{"compound": "NaOCN (sodium cyanate)", "space_group": "R3m", "system": "(02-21) facet", "method": "DFT (r2SCAN)", "E_surf [J m⁻²]": 0.33}
{"compound": "Tl₂Zn₃F₈(0001) slab", "space_group": "R-3m", "method": "r2SCAN+rVV10", "E_surf [J m⁻²]": 0.15}
{"compound": "NaErF₄ (sodium erbium tetrafluoride)", "space_group": "I4₁/amd", "system": "(213) facet", "method": "DFT (r2SCAN)", "E_surf [J m⁻²]": 0.55}
{"compound": "AlF₃ (aluminium trifluoride)", "space_group": "Pm-3m", "system": "(110) facet", "method": "DFT (r2SCAN)", "E_surf [J m⁻²]": 1.03}
{"compound": "Mn2Fe3", "space_group": "C2/c", "system": "(11-3) surface", "method": "DFT (r2SCAN)", "E_surf [J m⁻²]": 1.85}
{"compound": "ordered Hg₀.₁₂₅Cd₀.₈₇₅Te(210) slab", "space_group": "F-43m", "method": "r2SCAN+rVV10", "E_surf [J m⁻²]": 0.52}
{"compound": "12R-Rb₂LiFeF₆(01-12) slab", "space_group": "R-3m", "method": "r2SCAN+U", "E_surf [J m⁻²]": 0.33}
{"compound": "BiInTe(101) slab", "space_group": "Pnma", "method": "DFT (r2SCAN)", "E_surf [J m⁻²]": 0.38}
{"compound": "Nb₇InGa₂₄(111) slab", "space_group": "P4/mmm", "method": "DFT (r2SCAN)", "E_surf [J m⁻²]": 0.97}
{"compound": "Li₃Rh₂Bi₂(01-12) slab", "space_group": "R3m", "method": "DFT (r2SCAN)", "E_surf [J m⁻²]": 0.77}
{"compound": "LaMg₃Mn₂O₈(010) slab", "space_group": "Amm2", "method": "DFT (r2SCAN)", "E_surf [J m⁻²]": 0.23}
{"compound": "Hf₂NiAl₃(02-21) slab", "space_group": "R-3m", "method": "DFT (r2SCAN)", "E_surf [J m⁻²]": 1.96}
{"compound": "La₅Si₄(001) slab", "space_group": "P4₁2₁2", "method": "DFT (r2SCAN)", "E_surf [J m⁻²]": 0.91}
{"compound": "Sc₂NbCrC₃(010) slab", "space_group": "Cmcm", "system": "non-spin-polarized", "method": "DFT (r2SCAN)", "E_surf [J m⁻²]": 1.82}
{"compound": "Ti2Si", "space_group": "P-62m", "system": "(10-10) surface", "method": "DFT (r2SCAN)", "E_surf [J m⁻²]": 2.47}
{"compound": "Cs₂ZnSnTe₄(100) slab", "space_group": "I-42m", "method": "DFT (r2SCAN)", "E_surf [J m⁻²]": 0.19}